DFT results

Compound	Space group	System	Functional	Theoretical band gap [eV]
ScInN2	P3m1	under uniaxial strain of -3% in the [1-100] direction	AM05	1.40
MgY2SiN4	I-42m	-	r2SCAN meta-GGA	1.69
HgCN2	P21/c	under uniaxial strain of +2.4% in the [001] direction	DD-RSH-CAM	4.08
Hg3ZnS3Se	P3m1	-	r2SCAN meta-GGA	0.00
Ge3SeTe2	P3m1	+1.2% biaxial strain parallel to (0001)	TASK	0.87
chalcopyrite MgSnP2	-	-	HSE03	1.93
Ag2HgSiTe4	I-42m	-	HSE06 hybrid DFT	0.68
GeSi10C	P3m1	-1% biaxial strain parallel to (0001)	AM05	0.00
ScAlN2	P-4m2	2 GPa	WC	2.07
Be2ZnCdSe4	Pc	-	DFT (PBEsol)	2.15
γ-CsPbI3	Pnma	+1% biaxial strain parallel to (001)	optPBE-vdW	2.50
BaZrSe2	P63/mmc	-	HSE06 hybrid DFT	0.00
LiCuGa2Se4	I-42m	-	DD-r²SCANH	1.77
Ti2NbPd	Fm-3m	-	PBEsol+DMFT	0.00
SnSi3	P-3m1	under uniaxial strain of +1.5% in the [0001] direction	PBE0	1.02
MgPb2Se3	P-3m1	+2.4% biaxial strain parallel to (0001)	GW (G₀W₀@PBE)	0.71